Calculations on NbBiLi2O6 in #146 (+2% (10-10) biaxial strain) with DFT-PBE (remark: doubtful) yield an effective mass of electrons of 0.82 m_0.
Calculations on 6H-SiC ((0001) in-plane biaxial strain of +4.5%, no out-of-plane cell relaxation) with GLLB-SC yield an effective mass of electrons of 0.42 m_0. When unstrained SiC (6H, P63mc) is measured, the electron mass is 0.69 m_e.
With PW91, we obtain for LiGaO2 in P4/mmm (+0.8% uniaxial strain along [001]) an effective mass of electrons of 0.20 m_0.
Calculations on AgK2SbS4 in #70 with r2SCAN+rVV10 yield an effective mass of electrons of 0.39 m_0.
Calculations on a 2D sheet of ordered MoS0.5Se1.5 (in-plane ε_xx = ε_yy = -0.75%) with DFT-PBE yield an effective mass of electrons of 0.55 m_0.
Calculations on ZnMgSi2N4 in #4 with PBE+D3(BJ) yield an effective mass of electrons of 0.35 m_0.
Calculations on theta-Al2O3 (+4.5% (001) biaxial strain) with DFT-PBE yield an effective mass of electrons of 0.34 m_0.
With DFT-PBE, we obtain for TiZrPbSrO6 in #216 ((001) in-plane biaxial strain of +3.6%, no out-of-plane cell relaxation) (remark: doubtful) an effective mass of electrons of 0.78 m_0.
With PBE+D3, we obtain for Al2GaIn3N6 in #8 (+2% (100) biaxial strain) an effective mass of electrons of 0.11 m_0.
With WC, we obtain for rhombohedral BiFeO3 in R3c (+1.2% biaxial strain in the (0001) plane) an effective mass of electrons of 3.20 m_0.
With DFT-PBE, we obtain for Hf2PbBaO6 in #123 (remark: doubtful) an effective mass of electrons of 0.76 m_0.
Calculations on MgZn3O4 in P3m1 (+1.6% biaxial strain in the (0001) plane) with DFT-r2SCAN yield an effective mass of electrons of 0.24 m_0.